Computed values

r2SCAN shifted to the HSE06 gap run on Lu2Li4O5 (Cmmm) finished: refractive index along the a axis at 589 nm = 1.82, refractive index for 589 nm light polarised parallel to the b-axis = 1.82, refractive index at 589 nm for light polarized along c = 1.81
r2SCAN+rVV10 shifted to the HSE06 gap run on Cs2PtPo2 (Immm) finished: refractive index along the a axis at 589 nm = 4.08, refractive index for 589 nm light polarised parallel to the b-axis = 3.32, refractive index at 589 nm for light polarized along c = 2.44
r2SCAN+rVV10 shifted to the HSE06 gap run on C10H12N2NiO6S2 (P-1) finished: refractive index at 589 nm for light polarized at 23° to b = 1.66, index of refraction at 24° to the a-axis for a wavelength of 589 nm = 1.88, RI at 589 nm (27° from the c axis) = 2.00
r2SCAN+U shifted to the HSE06 gap run on CrYBaO4 (Pnma) finished: refractive index along the a axis at 589 nm = 2.10, refractive index for 589 nm light polarised parallel to the b-axis = 2.08, refractive index at 589 nm for light polarized along c = 2.11
r2SCAN+U+rVV10 shifted to the HSE06 gap run on C10H16CoO10 (P-1) finished: index of refraction at 49° to the a-axis for a wavelength of 589 nm = 1.51, RI at 589 nm (37° from the c axis) = 1.78, index of refraction at 42° to the a-axis for a wavelength of 589 nm = 1.81
r2SCAN+rVV10 shifted to the HSE06 gap run on UPr2Se5 (Pnma) finished: refractive index along the a axis at 589 nm = 3.08, refractive index for 589 nm light polarised parallel to the b-axis = 3.53, refractive index at 589 nm for light polarized along c = 3.17
r2SCAN+rVV10 shifted to the HSE06 gap run on SmCs3P2S8 (P21/c) finished: RI at 589 nm (50° from the c axis) = 2.13, refractive index for 589 nm light polarised parallel to the b-axis = 2.16, index of refraction at 10° to the a-axis for a wavelength of 589 nm = 2.19
r2SCAN+U+rVV10 shifted to the HSE06 gap run on MnSr2BaBr8 (P2/m) finished: RI at 589 nm (40° from the c axis) = 1.80, index of refraction at 39° to the a-axis for a wavelength of 589 nm = 1.80, refractive index for 589 nm light polarised parallel to the b-axis = 1.82
r2SCAN shifted to the HSE06 gap run on YbPb2SbO6 (C2/m) finished: refractive index for 589 nm light polarised parallel to the b-axis = 2.13, RI at 589 nm (20° from the c axis) = 2.14, index of refraction at 15° to the a-axis for a wavelength of 589 nm = 2.16
r2SCAN+rVV10 shifted to the HSE06 gap run on C13H24OS2 (P21) finished: n (λ = 589 nm, E nearly ⊥ bc) = 1.68, RI at 589 nm (4° from the c axis) = 1.71, refractive index for 589 nm light polarised parallel to the b-axis = 1.71
r2SCAN+rVV10 shifted to the HSE06 gap run on FrRbO2 (C2/c) finished: index of refraction at 23° to the a-axis for a wavelength of 589 nm = 1.72, RI at 589 nm (31° from the c axis) = 1.77, refractive index for 589 nm light polarised parallel to the b-axis = 1.84
r2SCAN+rVV10 shifted to the HSE06 gap run on AmBr2F (Cm) finished: refractive index along the a axis at 589 nm = 1.97, refractive index for 589 nm light polarised parallel to the b-axis = 2.02, n(589 nm, E ⊥ ab) = 2.05
r2SCAN+rVV10 shifted to the HSE06 gap run on SnAgYTe3 (Cmcm) finished: refractive index along the a axis at 589 nm = 5.74, refractive index for 589 nm light polarised parallel to the b-axis = 5.00, refractive index at 589 nm for light polarized along c = 4.94
r2SCAN shifted to the HSE06 gap run on Nd3Si2S8I (C2/c) finished: RI at 589 nm (24° from the c axis) = 2.53, refractive index for 589 nm light polarised parallel to the b-axis = 2.53, index of refraction at 16° to the a-axis for a wavelength of 589 nm = 2.55
r2SCAN+rVV10 shifted to the HSE06 gap run on Ta3SeBr6Cl (P3m1) finished: refractive index at 589 nm (E ⊥ c) = 2.34, refractive index at 589 nm for light polarized along c = 2.73
r2SCAN+rVV10 shifted to the HSE06 gap run on C24H24MnN6O10 (P-1) finished: index of refraction at 17° to the a-axis for a wavelength of 589 nm = 1.55, refractive index at 589 nm for light polarized at 39° to b = 1.85, RI at 589 nm (22° from the c axis) = 1.91